First-principles data

Crystal & Symmetry & System & Functional & Remark & Result \\
\hline
Ho3AsS2 & Immm, orthorhombic & - & r2SCAN+rVV10 & - & volume 21.4 Å³/atom \\
CaSn(BO3)2 & R-3, rhombohedral & slab: large & RPBE & - & adsorption energy of OH by RPBE 1.53 eV \\
LaB2C (0001) & R-3m, rhombohedral & - & RPBE & on the second side of (0001), O next to La, H to B and La & barrier to splitting adsorbed H2O in RPBE 0.35 eV; transition-state energy for splitting H2O in RPBE -0.28 eV; energy of H2O's fragments side by side in RPBE -1.90 eV \\
Rb3CuO2 & P21/c, monoclinic & - & r2SCAN & - & net magnetic moment 0.00 μB/atom \\
Hf2TiN (10-10) & P63/mmc, hexagonal & - & r2SCAN & - & adsorption energy of whole H2O in r2SCAN -1.11 eV \\
L12 TiAl3 & Pm-3m, cubic & interstitial N atom & r2SCAN & - & binding energy of one added N atom 0.31 eV; volume that one added N atom takes up 4.8 Å³; change of the cell's net moment with one N atom added 0.00 μB \\
Sr4Ir6O19 & I23 & - & r2SCAN & - & largest atomic moment 0.51 μB; magnetisation 0.00 T; size of the spin polarisation at Fermi level 0.00 %; lead of parallel spins over the best other order -19 meV per magnetic atom \\
Sn4S5 & I4/m, tetragonal & - & r2SCAN+rVV10 & - & bulk modulus 54 GPa \\